Calculated properties

DFT-PBEsol run on tetragonal Zn2SeS (P-4m2) finished: GH = 31.46 GPa, Hill-averaged Young's modulus = 82.40 GPa, highest Γ-point phonon frequency of the simulation cell = 301.4 cm^-1, enthalpy of mixing ΔH_mix from the F-43m end members ZnSe and ZnS = 9.879 meV per atom, Poisson's ratio (Voigt–Reuss–Hill average) = 0.309, polycrystalline longitudinal sound velocity = 4.858 km/s